Computed values

1. an O vacancy with added 2 F near the interface of orthorhombic Hf0.5Zr0.5O2(100) on amorphous SiO2, 0.3 Å into the orthorhombic Hf0.5Zr0.5O2 from interface 1: r2SCAN (remark: one site in one model; the defect moves or rebonds away from this site; not checked against measurements) binding energy (positive if bound) relative to 2 separate atoms of interstitial F 5.9 Å into the amorphous SiO2 (Fermi level at the VBM of orthorhombic Hf0.5Zr0.5O2) 2.19 eV